| Crystal | Symmetry | Case | Theory | Remark | Result |
|---|---|---|---|---|---|
| aqueous reaction [Ca(H2O)9]2+ + C10H12N2O84- ⇄ [Ca(C10H12N2O8)(H2O)2]2- + 7 H2O | - | ligand, in any protonation state: ethylenediaminetetraacetate | r2SCAN-D4/SMD//B3LYP-D4 with no outer waters | the same calculation in ωB97M-V/SMD missed its lab check; the method's mean absolute error on like measurements is 10.1 log units | log10 of the association constant at 25 °C 34.6 |
| [Ag(C2H3N3)2]⁺ dissolved in water | - | linear, singlet, ligand bound by 2 ring N, protonated at ring N ×2; ligand, in any protonation state: 1,2,4-triazole | ωB97M-V/SMD//B3LYP-D4 with 12 explicit outer waters | - | net intrinsic atomic orbital charge of the outer-sphere water molecules 0.03 e |
| β-Si3N4 | P63/m | C on Si's site next to Ti on Si's site, net spin 1 μB at charge -1 and 0 μB at charge -2, in a metastable form at charge -2 | r2SCAN | it has rearranged away from the named sites; a lower electronic state was found; such values missed their lab check | structural relaxation energy of the q = -1 state from the atomic positions of the q = -2 state 1.50 eV; structural relaxation energy of the q = -2 state from the atomic positions of the q = -1 state 1.46 eV |
| GaN(0001), with H on three in four of the top Ga atoms | - | recoil ejection of N from the surface, kick along the outward normal to the N atom, which has 4 N-Ga bonds to the surface and lies 2.31 Å below the highest atom, 1.05 nm² cell at 0 K, one trajectory after a recoil of 11.93 eV | r2SCAN molecular dynamics | - | N kinetic energy perpendicular to the surface at 4.29 fs 10.58 eV; N kinetic energy perpendicular to the surface at 8.95 fs 8.50 eV; N kinetic energy perpendicular to the surface at 13.29 fs 6.38 eV; N kinetic energy perpendicular to the surface at 20.12 fs 3.73 eV; N kinetic energy perpendicular to the surface at 27.63 fs 2.26 eV; N kinetic energy perpendicular to the surface at 37.94 fs 1.22 eV |
| bond scission HCOOH(a) → COOH(a) + H(a) on Ru(10-15) with an ethylbenzene adlayer of 1.8 molecules/nm² | - | 1.69 nm² cell, PhEt: ethylbenzene | harmonic transition-state theory on r2SCAN+rVV10//rev-vdW-DF2 | the same calculation in rev-vdW-DF2 missed its lab check on clean surfaces' barriers; any barrier to entering the layer is left out; the saddle is mainly another motion than the bond's breaking | log10 of the reactive uptake coefficient at 300 °C, excluding site blocking by the layer 0.0 |
| amorphous mixed oxide of indium, gallium and zinc in the atomic proportions 10:1:1 | - | Zn atom (neighbours O at 2.09, 2.11, 2.13, 2.17 and 2.40 Å; H at 1.78 Å; nearest metal Zn at 2.78 Å; 1.78 Å from the defect) at interstitial H (charge -1; as H on metal; nearest metals Zn at 1.8 Å, In at 1.9 Å, In at 2.9 Å, In at 3.3 Å and In at 3.4 Å) | r2SCAN | such values missed their lab check; a learned potential made the glass; the structure isn't a minimum in HSE06; usually not the lowest form at this charge; the sign means little, as η is near 1 | ⁶⁷Zn NQCC (C_Q) 8.7 MHz; quadrupolar asymmetry 0.83 |
| atomic I adsorbed on Si-terminated CoSi2(111) precovered with 0.7 iPr-dad per nm² | - | 1.49 nm² cell, iPr-dad: 1,4-diisopropyl-1,4-diazabutadiene | RPBE//rev-vdW-DF2 | the same calculation in rev-vdW-DF2 missed its lab check on clean surfaces; the clean surface's cell may differ in width | shift in adsorption energy vs. the clean surface (positive if weaker) -0.03 eV |
| hexagonal La2O3 | P-3m1 | Hf on La's site next to Hf on La's site, in its lowest form at each charge | DD-r2SCAN | not checked against measurements | lowest eigenvalue of the elastic dipole tensor in charge state 0 (positive for lattice expansion) -17.2 eV; middle principal value of the elastic dipole tensor Pij at q = 0 (positive = expands the crystal) -5.6 eV; highest principal component of the elastic dipole tensor, P_max (charge state 0, positive for expansion of the host) -0.4 eV |
| the reaction 2 Ni(CH2CHCH2)Cp(g) + 2 SiH3Cl(g) → Ni2Si(s) + 2 CpH(g) + 2 CH3CHCH2(g) + SiCl2(g) + H2(g) | - | - | optB88-vdW//rev-vdW-DF2 | this method missed its lab check, putting depositions too far uphill | E_elec(products) − E_elec(reactants) -2.32 eV; ΔG_rxn (200 °C, each gas at 1 bar) -3.63 eV; ΔG_rxn (300 °C, each gas at 1 bar) -3.94 eV; ΔG_rxn (400 °C, each gas at 1 bar) -4.24 eV |
| cubic BAs | - | Ni dopant on a B site, in its lowest form at each charge | HSE06 | not checked against measurements | hydrostatic strain-induced shift in formation energy for charge state q = 0 at ΔV/V = -1.5% 146 meV; hydrostatic strain-induced shift in formation energy for charge state q = 0 at ΔV/V = +1.5% -143 meV; formation energy shift for q = 0 under -2% in-plane biaxial strain on (001), energetically preferred orientation 281 meV; formation energy shift for q = 0 under +2% in-plane biaxial strain on (001), energetically preferred orientation -302 meV; change in defect formation energy at -1% strain under uniaxial stress along [110] for charge state 0, most favorable orientation 70 meV; change in defect formation energy at +1% strain under uniaxial stress along [110] for charge state 0, most favorable orientation -74 meV |
| bixbyite In2O3 | Ia-3 | complex of a N dopant on an O site and a W dopant on an In site, in its lowest form at each charge | HSE06 | the pair may not be bound; an unsure charge correction; not checked against measurements | relaxation volume of the defect with charge +4, electron chemical potential at the VBM 8.7 Å3; defect relaxation volume in charge state +4 at EF = E_CBM 32.4 Å3 |
| gaseous Co(OAc)2 | - | name: bis(acetato)cobalt | binary-encounter-Bethe (BEB) theory on G0W0 levels//ωB97X-D3(BJ) | not checked against measurements | total electron ionization cross section at 12 eV 0.245 Å²; total electron ionization cross section at 15 eV 1.46 Å²; total electron ionization cross section at 20 eV 4.82 Å²; total electron ionization cross section at 30 eV 10.4 Å²; total electron ionization cross section at 50 eV 16.0 Å²; total electron ionization cross section at 70 eV 17.9 Å² |